DFT results

- Ba2Ag4Ga3Al (C222), indium at the silver position (site 1 of 3), 1/12 substitution: DFT-r2SCAN (remark: doubtful: it includes the strain energy of another functional's geometry) substitutional energy -0.70 eV
- Li2TlBiCl6 (R-3), Zn substituting for Li, 1 in 6: MACE-MPA-0 (machine-learned potential) substitutional energy 2.21 eV
- Ba2LaNbO6 (R-3), Ti substituting for Nb, 1 in 4: DFT-PBEsol substitutional energy 1.75 eV
- melilite-type Ba2CuGe2O7, fluorine at the oxygen position (next to 2 Ge), 1/28 substitution: SevenNet-l3i5 (machine-learned potential) substitutional energy -0.49 eV
- FeAsO4 (P-1), Co substituting for Fe, 1 in 10: DFT-r2SCAN substitutional energy 1.51 eV
- Ca4LaB3O10 (Cm), sulfur at the oxygen position (site 2 of 6), 1/20 substitution: PBEsol+D3(BJ) (remark: doubtful: it includes the strain energy of another functional's geometry) substitutional energy 3.86 eV
- La3Y2Se6 (C2/m), S substituting for Se (next to 3 Y), 1 in 18: HSE06+D3(BJ) substitutional energy -0.48 eV
- TaZn3 (P4/mmm), Al substituting for Zn (next to 4 Ta and 8 Zn), 1 in 24: DFT-HSE06 substitutional energy 0.06 eV